LiAg3 [Fm-3m]
functional: WC
remark: doubtful: it includes the strain energy of another functional's geometry
mixing energy relative to Li and Ag in the Im-3m structure: -141.8 meV per atom